Calculated properties

Calculations on a complex of aluminum at a substitutional site and an interstitial oxygen atom (Al<sub>Si</sub>–O<sub>i</sub>) in diamond cubic Si (charge -1, C1 but nearly Cs symmetry) with RPBE at r2SCAN's lattice yield a d(O–Si) at the defect (64-atom host supercell, 1 k-point) of 1.619 Å and a d(Al–O) at the defect (64-atom host supercell, 1 k-point) of 1.724 Å.
Calculations on a surface O atom (bonded to 2 Si; 2.2 Å below the surface's top heavy atom; one of 14 alike) of bare α-quartz SiO2(0001), closed by siloxane bridges with r2SCAN+rVV10 yield a length of the O–Si bond of 1.62 Å.